Calculated properties

1. O₂₄P₆SbV₅ (space group P1, triclinic): r2SCAN+U me* (11° from [110]) 16 m₀, electron effective mass at 21° from the normal to the bc plane 37 m₀